Q: What does PBEsol give for Sn incorporated on the Zn sublattice (Sn_Zn) (site 2 of 3) in monoclinic ordered Mg0.5Zn0.5O [Cm] (1 in every 6 substituted)?
A: The lattice constant a is 17.13 Å, the lattice constant b is 3.278 Å, the lattice constant c is 5.259 Å, the mean distance from the doped site to its 4 nearest neighbours is 2.227 Å and the change in volume per atom is 3.988 %.

Task: estimate the HSE06@PBE result for the (010) face of orthorhombic gold oxide Au2O3 [Fdd2] (film thickness 6.4 Å) (remark: doubtful: the step to a band edge, which was taken from another method's bands, may not hold here).
Answer: calculated smallest direct gap 1.066 eV

Task: estimate the PBEsol result for the (100) face of orthorhombic ordered Zr0.5Ti0.5O2 [Pmma] (film thickness 9.7 Å).
Answer: electron affinity 4.2 eV

Task: estimate the LDA result for O incorporated on the N sublattice (O_N) (next to 4 Ti and 2 Zr) in orthorhombic zirconium titanium nitride ZrTiN [Cmmm] (1 in every 8 substituted).
Answer: density of states within about 0.4 eV of the Fermi level 0.574 states/eV per atom